First-principles data

[PBE+D3(BJ)] chalcopyrite silver gallium sulfide(110) [I-42d], 6.0 Å film: E_vac − E_CBM = 3.85 eV
[DFT (PBE)] delafossite copper indium oxide(11-20), 5.0 Å film: E_vac − E_CBM = 4.37 eV